DFT results

| Formula | Case | Theory | Remark | Result |
|---|---|---|---|---|
| amorphous HfO2 with 6.7 OH per nm² | tetrakis(ethylmethylamido)hafnium adsorbed on a full inhibitor layer of (dimethylamino)trimethylsilane (bound by SiMe3(NMe2) + H* → SiC3H9* + C2H7N; 2.5 per nm²), 1.19 nm² cell | transition-state theory on rev-vdW-DF2//r2SCAN+rVV10 | not checked against measurements; one patch of a glass that a learned potential made; with estimated vibrations | lg(k_des/s⁻¹), molecular desorption, T = 150 °C 12.2 |
| a-SiO2 slab with 4.1 surface OH per nm² | tetrakis(dimethylamido)zirconium adsorbed on a full inhibitor layer of bis(dimethylamino)dimethylsilane (bound by SiMe2(NMe2)2 + H* → SiC4H12N* + C2H7N; 2.1 per nm²), 1.45 nm² supercell | transition-state theory on HSE06-D3(BJ)//r2SCAN+rVV10 | not checked against measurements; one patch of a glass that a learned potential made; the slab has a lower form; with estimated vibrations | lg(k_des/s⁻¹), molecular desorption, T = 150 °C 11.1; lg(k_des/s⁻¹), molecular desorption, T = 250 °C 12.6 |
| (0001) face of AlN with NH2 on three quarters of the surface aluminum atoms and NH3 on the remainder, after MoF6 converts one N-H* site to N-MoF5* with loss of HF | H2 adsorbed, 1.00 nm² supercell | transition-state theory on HSE06-D3(BJ)//r2SCAN+rVV10 | not checked against measurements; the polar slab has an unscreened field; the precursor's own reaction is doubtful; the reference surface relaxed to a lower form | lg(k_des/s⁻¹), molecular desorption, T = 150 °C 12.9; lg(k_des/s⁻¹), molecular desorption, T = 250 °C 13.0; lg(k_des/s⁻¹), molecular desorption, T = 350 °C 13.0; lg(k_des/s⁻¹), molecular desorption, T = 450 °C 12.9 |
| bare copper(111) | tricarbonyl(2,3-dimethylbutadiene)ruthenium adsorbed on a full inhibitor layer of 3-hexyne (bound by hexyne → C6H9* + ½ H2; 2.7 per nm²), 1.48 nm² supercell | transition-state theory on optB88-vdW//r2SCAN+rVV10 | not checked against measurements; with estimated vibrations | lg(k_des/s⁻¹), molecular desorption, T = 150 °C 10.6; lg(k_des/s⁻¹), molecular desorption, T = 250 °C 12.1 |
| Si(100)-(2×1), with one H on each dimer atom | tetrakis(dimethylamido)hafnium adsorbed on a full inhibitor layer of butylphosphonic acid (bound by BuPO3H2 + H* → PC4H10O3* + H2; 5.1 per nm²), less one molecule per cell,, 1.18 nm² cell | transition-state theory on HSE06-D3(BJ)//r2SCAN+rVV10 | not checked against measurements; with estimated vibrations | lg(k_des/s⁻¹), molecular desorption, T = 150 °C 12.1 |
| clean TiN(100) | bis(cyclopentadienyl)dihydridomolybdenum adsorbed on a full inhibitor layer of acetylacetone (enol) (bound by Hacac → C5H7O2* + ½ H2; 3.4 per nm²), 1.78 nm² supercell | transition-state theory on rev-vdW-DF2//r2SCAN+rVV10 | not checked against measurements; with estimated vibrations | lg(k_des/s⁻¹), molecular desorption, T = 150 °C 12.4 |
| bare tungsten(110) | bis(tert-butylimido)bis(dimethylamido)molybdenum adsorbed on a full inhibitor layer of butanal (bound by butanal → C4H7O* + ½ H2; 4.0 per nm²), 1.48 nm² supercell | transition-state theory on optB88-vdW//r2SCAN+rVV10 | not checked against measurements; with estimated vibrations | lg(k_des/s⁻¹), molecular desorption, T = 150 °C 9.3; lg(k_des/s⁻¹), molecular desorption, T = 250 °C 11.3; lg(k_des/s⁻¹), molecular desorption, T = 350 °C 12.7 |
| bare ruthenium(0001) | (cyclopentadienyl)tris(dimethylamido)hafnium adsorbed on a full inhibitor layer of 3-hexyne (bound by hexyne → C6H9* + ½ H2; 3.2 per nm²), less one molecule per cell,, 1.57 nm² supercell | transition-state theory on rev-vdW-DF2//r2SCAN+rVV10 | not checked against measurements; with estimated vibrations | lg(k_des/s⁻¹), molecular desorption, T = 150 °C 12.7 |
| amorphous Si3N4 with 4.3 NH2 and 4.3 NH per nm² | tetrakis(dimethylamido)hafnium adsorbed on a full inhibitor layer of CF3COOH (bound by CF3COOH + NH2* → C2O2F3* + NH3; 3.4 per nm²), less one molecule per cell,, 1.16 nm² cell | transition-state theory on rev-vdW-DF2//r2SCAN+rVV10 | not checked against measurements; one patch of a glass that a learned potential made; the slab has a lower form; with estimated vibrations | lg(k_des/s⁻¹), molecular desorption, T = 150 °C 12.5 |
| bare molybdenum(110) | tetrakis(dimethylamido)molybdenum adsorbed on a full inhibitor layer of bis(dimethylamino)dimethylsilane (bound by SiMe2(NMe2)2 → SiC6H17N2* + ½ H2; 2.0 per nm²), 1.54 nm² supercell | transition-state theory on optB88-vdW//r2SCAN+rVV10 | not checked against measurements; its electronic state is in doubt; with estimated vibrations | lg(k_des/s⁻¹), molecular desorption, T = 150 °C 11.4; lg(k_des/s⁻¹), molecular desorption, T = 250 °C 12.8 |